{"formula": "GaMg3", "sg": "Pm-3m", "xc": "GGA-PBEsol", "computed band gap [eV]": 0.00}
{"formula": "La3Si2C2", "sg": "I4/mmm, no. 139", "case": "(100) slab, 7.6 Å thick layer", "xc": "LDA", "density of states within about 0.2 eV of the Fermi level [states/eV per atom]": 0.761}